1. bare Ru(0001) surface, tris(dimethylamino)silane adsorbed, simulation cell cross-section 1.01 nm²: r2SCAN+rVV10 difference in cell dipole moment, after minus before adsorption (positive if its positive end points outward) 1.10 e Å, adsorbate-induced work function shift -1.99 eV, zero-point vibrational energy correction to E_ads 0.05 eV, harmonic adsorption entropy at 250 °C and 1 bar -260 J/(mol K)
2. non-crystalline SiO₂ with 4.1 surface OH groups per square nanometer, (3-aminopropyl)triethoxysilane adsorbed, simulation cell cross-section 1.45 nm²: r2SCAN+rVV10 (remark: one patch of a glass that a learned potential made; the slab has a lower form) difference in cell dipole moment, after minus before adsorption (positive if its positive end points outward) 0.39 e Å, zero-point vibrational energy correction to E_ads 0.11 eV, harmonic adsorption entropy at 250 °C and 1 bar -261 J/(mol K)
3. amorphous Si3N4 with 4.3 NH2 and 4.3 NH per nm², pentakis(dimethylamido)tantalum adsorbed, 1.16 nm² cell: r2SCAN+rVV10 (remark: one patch of a glass that a learned potential made; the slab has a lower form) difference in cell dipole moment, after minus before adsorption (positive if its positive end points outward) 0.03 e Å, zero-point vibrational energy correction to E_ads 0.03 eV, harmonic adsorption entropy at 250 °C and 1 bar -214 J/(mol K)
4. bare W(110) surface, bis(ethylbenzene)molybdenum adsorbed, simulation cell cross-section 1.13 nm²: r2SCAN+rVV10 (remark: a lower, reacted state exists; crowded by its periodic images; the adsorbed molecule has a nearly broken bond) difference in cell dipole moment, after minus before adsorption (positive if its positive end points outward) 1.14 e Å, adsorbate-induced work function shift -1.83 eV, zero-point vibrational energy correction to E_ads -0.21 eV, harmonic adsorption entropy at 250 °C and 1 bar -193 J/(mol K)